First-principles data

Calculations on neutral $\mathrm{Va_{Ga}}$ in TiMoGa$_{6}$ (P4/mmm) with r²SCAN yield a change in total cell magnetization due to one vacancy of 0.00 μ_B. Calculations on neutral $\mathrm{Va_{Al}}$ in ReAlSi (P4/nmm) with r²SCAN (remark: unsure) yield a change in total cell magnetization due to one vacancy of 0.00 μ_B. With r²SCAN, we obtain for a neutral Zn vacancy in AgPbZn2(AsO4)3 (C2/c) (remark: unsure) a change in total cell magnetization due to one vacancy of 0.00 μ_B. With r²SCAN, we obtain for neutral $\mathrm{Va_{O}}$ in Tl$_{3}$Y$_{3}$WO$_{12}$ (R3) a change in total cell magnetization due to one vacancy of 0.00 μ_B. With r2SCAN+rVV10, we obtain for neutral $\mathrm{Va_{Ag}}$ in CsAgPt$_{3}$Se$_{4}$ (P6/mmm) a change in total cell magnetization due to one vacancy of 0.00 μ_B. With r²SCAN, we obtain for a neutral Zn vacancy in Ta5PtZn2 (P-4m2) a change in total cell magnetization due to one vacancy of 0.00 μ_B. Calculations on neutral $\mathrm{Va_{O}}$ in CaIn$_{2}$O$_{4}$ (Fd$\bar{3}$m) with r²SCAN yield a change in total cell magnetization due to one vacancy of 0.00 μ_B. Calculations on neutral $\mathrm{Va_{Zn}}$ in ZnBeTe$_{2}$ (I$\bar{4}$2d) with r2SCAN+rVV10 yield a change in total cell magnetization due to one vacancy of 0.00 μ_B.